First-principles data

Be on B's site next to C on B's site in h-BN (P63/mmc) (at the measured lattice, charge -1, spin 1/2, about Cs symmetry, nucleus: B with 3 N at 1.44 to 1.45 Å, 2.47 Å from the atom with the most spin) was studied in HSE06, where its quadrupole coupling eQVzz/h of ¹¹B equals 3.43 MHz, its field-gradient asymmetry η equals 0.03, its net spin on the atom (in its Voronoi cell) equals 0.039 electrons, its net s spin on the atom (in its PAW sphere) equals 0.002 electrons and its net p spin on the atom (in its PAW sphere) equals 0.021 electrons.
Interstitial hydrogen next to gallium replacing magnesium in MgO (in its lowest form at each charge) was studied in r2SCAN (remark: the pair may not be bound; not checked against measurements), where its relaxation volume (charge +2, Fermi level at the valence band top) equals 6.0 Å³, its relaxation volume (charge +2, Fermi level at the conduction band bottom) equals 25.6 Å³, its slope of the formation energy with tensile biaxial strain in the (001) plane (charge +2, Fermi level at the valence band top) equals -86 meV/%, its slope of the formation energy with tensile strain under uniaxial stress along [110] (charge +2, Fermi level at the valence band top, minimum over orientations) equals -61 meV/% and its slope of the formation energy with tensile strain under uniaxial stress along [110] (charge +2, Fermi level at the valence band top, maximum over orientations) equals -21 meV/%.
S on O's site next to W on Hf's site in monoclinic HfO2 (P21/c) (charge -1, spin 3/2, on the O site with 3 Hf at a mean 2.08 Å, about C1 symmetry, nucleus: Hf with 7 O at 2.05 to 2.31 Å, 3.13 Å from the atom with the most spin) was studied in r2SCAN on HSE06 geometries, where its net spin on the atom (in its Voronoi cell) equals 0.008 electrons.
Within harmonic transition-state theory on rev-vdW-DF2, the reaction Ru(chd)(CO)3* → Ru(chd)(CO)2* + CO* on Ru(10-15) precovered with 5.9 O per nm² (1.69 nm² cell, chd: 1,3-cyclohexadiene) (remark: this method missed its lab check on clean surfaces' barriers; the layer rearranges into a higher form than its reference, and a lower one may exist; the search may have missed a lower arrangement of the layer; may be too fast, as any rise to the separated fragments isn't counted) is found to have a log10 of the reaction probability per collision from the gas (300 °C, if the layer doesn't block it) of 0.0.
Within ωB97M-V/SMD//B3LYP-D4, the aqueous cleavage of the Al-O bond of Al(OH)2(H2O)-OSi(OH)3 (a cluster model of a silicate of Al) by water (helped by NH3) (3 further explicit waters, etchant at 1 mol/L, hydrolysis) (remark: this method missed its lab check; the metal has fewer neighbors than in many solids, so may react far more easily than its film; the metal may hold too few waters; ωB97M-V's barriers on metals are below measured ones; forms with a further bridge, which can be much lower, were left out) is found to have a gas-phase electronic part of the Gibbs energy barrier at 25 °C of 47.8 kJ/mol, a continuum solvation part of the Gibbs energy barrier at 25 °C of 35.0 kJ/mol, a zero-point part of the Gibbs energy barrier at 25 °C of -11.9 kJ/mol, a thermal enthalpy part of the Gibbs energy barrier at 25 °C of -0.4 kJ/mol and an entropic (-TΔS) part of the Gibbs energy barrier at 25 °C of -0.6 kJ/mol.
Within PW6B95-D3(BJ)//ωB97X-D3(BJ) (ωB97X-V for some structures), the gas-phase protolysis Ni(dmap)2 + N2H4 → Ni(NH2NH)(dmap) + Hdmap (Hdmap: 1-dimethylamino-2-propanol, dmap: 1-dimethylamino-2-propoxide) (remark: the same calculation in ωB97M-V missed its lab check on transition metals' reaction enthalpies) is found to have a reaction enthalpy at 298 K of 79.7 kJ/mol.
An In atom (with a share of the trapped electrons; neighbours O at 2.14, 2.20, 2.23 and 2.23 Å; nearest metal Zn at 2.58 Å; 1.97 Å from the defect) at an O vacancy with one H 3.0 Å away (charge -1; as H on metal; the missing O was bonded to 1 In, 1 Ga and 1 Zn; the metals nearest to the vacant site are Zn at 1.6 Å, In at 2.0 Å, Ga at 2.5 Å, Zn at 3.1 Å and Zn at 3.5 Å) in melt-quenched amorphous InGaZnO$_4$ (quench rate 270 K/ps) was studied in r2SCAN (remark: not checked against measurements; a learned potential made the glass; it may ionize in a larger cell; metals trap two of the electrons, and in HSE06 such forms are almost never as stable as charge +1; includes a lasting rearrangement of the glass; without the cell's charged background, about 0.2 eV higher per unit of positive charge; with the core hole its sign may differ), where its initial-state In 1s binding-energy shift (relative to its element's mean in the defect-free film) equals -0.25 eV and its initial-state In 1s binding-energy shift (relative to the same atom without the defect) equals 0.10 eV.
The band of the symmetric Ge-Si stretch of Si bonded to two Cl and two Ge (mixed with the symmetric Si-Cl stretch of Cl bonded to Si; one mode per cell) at the reacting site after the step SiCl2(g) → SiCl2* (at the two atoms of one dimer (bare Ge and bare Ge)) on otherwise H-covered Si(001)-2×1 (2.4 nm² cell) was studied in rev-vdW-DF2 (remark: the product may have lower forms), where its mean length of the stretching bonds equals 2.355 Å.
N on O's site next to S on O's site in wurtzite ZnO (P63mc) (in its lowest form at each charge) was studied in DD-r2SCAN (remark: not checked against measurements), where its relaxation volume (charge 0) equals 13.0 Å³, its slope of the formation energy with tensile biaxial strain in the (001) plane (charge 0) equals -154 meV/%, its slope of the formation energy with tensile strain under uniaxial stress along [100] (charge 0, minimum over orientations) equals -50 meV/% and its slope of the formation energy with tensile strain under uniaxial stress along [100] (charge 0, maximum over orientations) equals -38 meV/%.
the reaction cyclo[C(CO)CHCHCHCH]* → cyclo[CCHCHCHCH]* + CO* on Ir(100) was studied in r2SCAN+rVV10//rev-vdW-DF2 (remark: the same calculation in rev-vdW-DF2 missed its lab check), where its activation barrier from the adsorbed reactant equals 0.66 eV and its energy of the transition state relative to the gas-phase reactant equals -3.92 eV.
Within r2SCAN + Landauer transport, Mn at the Σ9 (221)[1-10] symmetric tilt grain boundary in fcc Rh (substituting for Rh, 4.62 solute atoms per nm²) (remark: this method missed its lab check on pure metals' clean boundaries; what a magnetic solute adds depends strongly on the functional; may not be converged) is found to have a specific resistance of one spin channel alone (spin up) of 1.03 fΩ m² and a specific resistance of one spin channel alone (spin down) of 1.32 fΩ m².
Within ωB97M-V/SMD//B3LYP-D4 with no outer waters and a literature proton hydration energy, [Ce(C$_2$HO$_4$)(H$_2$O)$_7$]²⁺(aq) ⇌ [Ce(C$_2$O$_4$)(H$_2$O)$_7$]⁺(aq) + H⁺(aq) (ligand, in any protonation state: oxalate) (remark: this method missed its lab check; the method's mean absolute error on like measurements is 4.1 log units) is found to have a pKa at 25 °C of -2.1 and a standard Gibbs energy of reaction at 25 °C of -12.2 kJ/mol.
Within r2SCAN ΔSCF on r2SCAN+rVV10 geometries, an F atom (bonded to C; one of 3 alike) of intact adsorbed CF4 on bare m-ZrO$_2$(-111) surface (coverage 0.75 per nm²) (remark: not checked against measurements) is found to have a core-level F 1s binding-energy shift (relative to F bonded to C in gaseous CF4) of -0.26 eV, an initial-state part of the F 1s shift (relative to F bonded to C in gaseous CF4) of 0.80 eV and a final-state (screening) part of the F 1s shift (relative to F bonded to C in gaseous CF4) of -1.06 eV.
An O atom (bonded to 1 In and 2 Zn; 3.99 Å from the defect) at an O vacancy holding one H (charge +1; as H on metal; the missing O was bonded to 1 In and 3 Zn; nearest metals Zn at 1.7 Å, Zn at 2.0 Å, Zn at 2.3 Å, In at 2.8 Å and In at 3.1 Å) in non-crystalline In-Zn oxide of metal composition In:Zn = 1:2 was studied in r2SCAN (remark: such values missed their lab check; a learned potential made the glass; includes a lasting rearrangement of the glass), where its quadrupole coupling C_Q of ¹⁷O equals 4.32 MHz and its field-gradient asymmetry η equals 0.34.
The reaction Cl* + H* → HCl(g) (recombinative desorption) at facing atoms of two dimer rows (Ge-Cl and Sn-H) on otherwise H-passivated Ge(001)-2×1 surface (2.56 nm² cell) was studied in r2SCAN+rVV10, where its Cl-H distance at the transition state (a bond that the reaction forms) equals 1.35 Å, its Sn-H distance at the transition state (a bond that the reaction breaks) equals 2.34 Å, its Ge-Cl distance at the transition state (a bond that the reaction breaks) equals 3.09 Å and its lower bound on the transition state's imaginary frequency equals 69 cm-1.
Within HSE06, interstitial O near the interface of amorphous HfO2 on amorphous In2O3 (1.7 Å into the amorphous HfO2 from interface 2, bonded to 2 In + 1 O at charge +2, bonded to 2 Hf + 1 In at charge -2) (remark: one site in one model; includes a wider rearrangement of the stack; the defect moves or rebonds away from this site; not converged with the cell's size; this method missed its lab check; includes rebonding) is found to have a mass-weighted displacement ΔQ between the charge states (0/-2) of 35.4 amu^½ Å.
Within r2SCAN+rVV10, the band of the torsion of OH bonded to Si (one mode per cell) at the reacting site before the step O-HfCl3* + MeNH2 → O-HfCl2(NHMe)* + HCl (earlier: HfCl4 binds at O-H and loses Cl as HCl) on α-cristobalite SiO2(101) with 4.9 single silanols per nm² (1.6 nm² cell) (remark: such values missed their lab check in r2SCAN+rVV10) is found to have a harmonic wavenumber of 509 cm-1 and a harmonic wavenumber with D in place of H of 369 cm-1.
Within r2SCAN+rVV10, wurtzite-type Zn0.67Mg0.33O containing 4.17 at.% substitutional sulfur on an anion basis (unstressed, one Zn32Mg16O46S2 SQS, +P to −P along the lowest unconstrained path located, 48 f.u. switched) is found to have a volume per cation site (at the transition state) of 24.39 Å³, a c/a ratio (at the transition state) of 1.581 and a computed band gap (at the transition state) of 2.00 eV.
Hf on Si's site next to Hf on Si's site in beta-Si3N4 (P63/m) (charge -2, atom: Hf with 5 N at 1.99 to 2.90 Å, part of the defect) was studied in r2SCAN ΔSCF (remark: such values missed their lab check, which had only other elements; the frozen core may make Hf's shifts 10 to 20% too large), where its core-level Hf 4f binding-energy shift (relative to Hf on Si's site at charge 0) equals -2.07 eV, its initial-state part of the Hf 4f shift (relative to Hf on Si's site at charge 0) equals -1.82 eV and its final-state (screening) part of the Hf 4f shift (relative to Hf on Si's site at charge 0) equals -0.25 eV.
the reactant complex of the gas-phase protolysis Ta(N(CH3)2)5 + CH3CH(CH3)OH → Ta(CH3CH(CH3)O)(N(CH3)2)4 + HN(CH3)2 (singlet) was studied in ωB97X-D3(BJ), where its H-N distance (bond that the reaction forms) equals 2.31 Å and its H-N Mayer bond order (bond that the reaction forms) equals 0.00.
Within r2SCAN, lanthanum replacing hafnium in ZrHfO$_4$ (Pc) (net spin 1 μB at charge 0 and 0 μB at charge -1) (remark: the same atoms are lower as another defect; such values missed their lab check) is found to have an effective phonon energy (charge 0, along the 0/-1 configuration coordinate) of 24 meV, a relaxation energy (charge -1, from the geometry of charge 0) of 1.12 eV, a Huang Rhys factor (charge -1, from the geometry of charge 0) of 32, an effective phonon energy (charge -1, along the 0/-1 configuration coordinate) of 29 meV and an emission width at 0 K (electron capture at charge 0) of 0.56 eV.
Sn on Zn's site in zinc-blende ZnSe (F-43m) (charge +2, atom: Zn with 4 Se at 2.42 to 2.55 Å, 4.1 Å from the defect) was studied in r2SCAN ΔSCF (remark: such values missed their lab check, which had only other elements), where its core-level Zn 2p binding-energy shift (relative to the perfect crystal) equals 0.74 eV, its initial-state part of the Zn 2p shift (relative to the perfect crystal) equals 0.76 eV and its final-state (screening) part of the Zn 2p shift (relative to the perfect crystal) equals -0.02 eV.
Within harmonic transition-state theory on optB88-vdW//rev-vdW-DF2, the dissociation of adsorbed CCHNH into adsorbed CCHN and H on the Co/Si-terminated CoSi$_2$(110) surface (remark: the same calculation in rev-vdW-DF2 missed its lab check on barriers) is found to have a log10 of the forward rate constant in s⁻¹ (200 °C) of 1.8, a log10 of the forward rate constant in s⁻¹ (300 °C) of 3.9, a log10 of the forward rate constant in s⁻¹ (400 °C) of 5.3 and a log10 of the backward rate constant in s⁻¹ (300 °C, per site at unit coverages) of 4.4.
Within PBEsol on HSE06 geometries, calcium replacing aluminum next to calcium replacing aluminum in AlN (charge -1, spin 1/2, about Cs symmetry, nucleus: Al with 4 N at 1.84 to 1.89 Å, 1.84 Å from the atom with the most spin, mean of 2 alike) is found to have a quadrupole coupling eQVzz/h of ²⁷Al of 3.78 MHz and a net spin on the atom (in its Voronoi cell) of 0.000 electrons.
Within HSE06, nickel replacing yttrium in cubic Y$_2$O$_3$ (charge 0, spin 1/2, on the Y site with 6 O at a mean 2.28 Å, about Ci symmetry, nucleus: Y with 6 O at 2.24 to 2.33 Å, 3.96 Å from the atom with the most spin, mean of 2 alike) (remark: hardly checked against measurements for such a metal; the isotropic part lacks core polarization) is found to have an isotropic ⁸⁹Y hyperfine coupling a of 0.68 MHz and an axial ⁸⁹Y hyperfine coupling b (A∥ = a + 2b) of 0.32 MHz.
Within harmonic transition-state theory on r2SCAN+rVV10//rev-vdW-DF2, the reaction Cu(hfac)(cod)* → Cu(hfac)* + cod* on Al-terminated θ-CuAl2(001) precovered with 3.8 C2H5 per nm² (1.83 nm² cell, cod: 1,5-cyclooctadiene, hfac: hexafluoroacetylacetonate) (remark: the same calculation in rev-vdW-DF2 missed its lab check on clean surfaces' barriers; the layer rearranges into a higher form than its reference, and a lower one may exist; an adsorbed state may be short-lived; it may split as it lands; the surface itself rearranges; may be too fast, as any rise to the separated fragments isn't counted; further bonds break past the saddle) is found to have a log10 of the forward rate constant in s⁻¹ (200 °C) of 4.9, a log10 of the forward rate constant in s⁻¹ (300 °C) of 6.5 and a log10 of the forward rate constant in s⁻¹ (400 °C) of 7.6.
Within r2SCAN+rVV10 on rev-vdW-DF2 geometries, an ordered monolayer of the amine C12H27N (R-NH2 → RNH2*, R = dodecyl) on bare rutile GeO2(110) (4.2 molecules per nm², 3 per cell) (remark: not checked against measurements; sensitive to the slab's thickness; not every molecule is bonded to the surface) is found to have a reaction energy per molecule (from the uncoated surface and the gas, negative if favourable) of -2.44 eV.
Within r2SCAN, one Cl atom replacing one O atom in amorphous In-Ga-Zn oxide (In:Ga:Zn atomic ratio 2:3:1) (charge +1, as a chloride ion, with Cl bonded to Ga at 2.28 Å, In at 2.41 Å) (remark: a learned potential made the glass) is found to have a highest harmonic wavenumber of the defect's atoms, with the host held of 312 cm-1 and a Bader charge of that Cl of -0.61 e.
Within RPBE ΔSCF on r2SCAN+rVV10 geometries, a surface W atom (bonded to 2 O and 10 W, and to C of the adsorbate; 1.2 Å below the adsorbate-free surface's top heavy atom) beside reacted Mo(CO)6 (split into C5MoO5 (on O) and CO (on W)) on W(110) surface with a 1/2 ML (2×1) oxygen overlayer in threefold sites (coverage 0.88 per nm²) (remark: its lab check passed, but had no case like this; other products may be lower) is found to have a core-level W 4f7/2 binding energy (from the Fermi level, calibrated to one measured line) of 31.68 eV and a core-level W 4f7/2 binding-energy shift (relative to the substrate's own line) of 0.29 eV.
a V_Si defect near SiO$_2$-covered Si(001) (model 3) (3.4 Å into the Si from interface 1, at a site bonded to 4 Si, Fermi level at the VBM of Si, against Si) was studied in HSE06 (remark: one site in one model; a nearby site is lower; a lower state of another sort isn't counted; includes a wider rearrangement of the stack; not checked against measurements), where its formation energy (charge 0) equals 3.52 eV.
the aqueous cleavage of the Ti-O bond of Ti(OH)3-OTi(OH)3 (a cluster model of TiO2) by H3PO4 (1 further explicit water, etchant at 1 mol/L, a path on which the metal first binds the new group) was studied in PBE0-D3(BJ)/SMD//B3LYP-D4 (remark: this method missed its lab check; in ωB97M-V/SMD it lies below a neighboring minimum, so is no barrier from that side; includes the metal's uptake of water; the metal may hold too few waters; forms with a further bridge, which can be much lower, were left out), where its Gibbs energy of the fourth transition state relative to the separated reactants (Ti-O breaks, 25 °C) equals 9.1 kJ/mol.
An O atom (bonded to 1 In and 2 Ga; 3.03 Å from the defect) at interstitial H (charge -1; as H on metal; nearest metals Ga at 1.6 Å, Ga at 2.7 Å, Zn at 2.7 Å, Zn at 3.0 Å and Zn at 3.3 Å) in a-In–Ga–Zn–O with cation ratio In:Ga:Zn = 1:2:1 was studied in LAK on r2SCAN geometries (remark: such values missed their lab check; a learned potential made the glass; usually not the lowest form at this charge), where its quadrupole coupling C_Q of ¹⁷O equals 5.36 MHz.